Computed values

ZrSiO4 (zirconium silicate) (No. 141) by LDA -> formation energy -3.6 eV/atom; vs measured: formation enthalpy = -2033.4 kJ/mol (zircon)
ordered Hf0.5Ti0.5GeSi (No. 5) by GGA-PBEsol -> formation energy -0.5 eV/atom